amorphous Ga-Zn oxide (Ga:Zn = 1:1), O atom (neighbours Ga at 1.81 Å (which has 4 O), Zn at 1.89 Å (4 O), Zn at 1.95 Å (4 O); 2.65 Å from the defect) at interstitial H (charge -1; as H on metal; nearest metals Zn at 1.6 Å, Zn at 1.7 Å, Ga at 2.8 Å, Ga at 3.3 Å and Zn at 3.4 Å) | LAK on r2SCAN geometries (remark: such values missed their lab check; a learned potential made the glass; usually not the lowest form at this charge; includes a lasting rearrangement of the glass) | ¹⁷O QCC (C_Q): 4.43 MHz | electric-field-gradient (EFG) asymmetry η: 0.37